{"compound": "C6H5IN2", "space_group": "P-1", "method": "rVV10", "incompressibility [GPa]": 9}